The etch step (*Si)2(*SiI)SiI + HCl(g) → (*Si)2SiICl + *SiHI (HCl breaking the Si-Si dimer bond) on I-terminated Si(100)-(2×1) (one I per dimer atom) (periodic slab with a lateral area of 1.18 nm²) was studied in r2SCAN+rVV10 (remark: includes the strain of a crowded layer), where its Si-Cl distance at the transition state (a bond that the reaction forms) equals 3.04 Å, its Si-H distance at the transition state (a bond that the reaction forms) equals 1.78 Å, its scissile Cl–H bond length in the transition structure equals 1.80 Å, its scissile Si–Si bond length in the transition-state geometry equals 2.84 Å and its lower bound for the imaginary wavenumber at the transition state equals 690 cm^-1.
The point defect Nb<sub>In</sub> in indium aluminum arsenide InAl<sub>3</sub>As<sub>4</sub> [P-43m] (chemically ordered alloy) was studied in r2SCAN with HSE06 band edges, where its ZPL of the conduction-band-to-defect transition (initial charge state +1) equals 1.45 eV, its lattice reorganization energy λ (e⁻ capture, initial q = +1) equals 0.12 eV, its average phonon energy for electron capture in charge state +1 equals 37 meV, its lower-bound estimate of the Huang–Rhys parameter S for electron trapping in charge state +1 equals 3.3, its classical energy barrier to non-radiative electron capture by the defect in charge state +1 equals 3.54 eV and its FWHM at room temperature of the luminescence from electron capture by a centre of charge +1 equals 0.20 eV.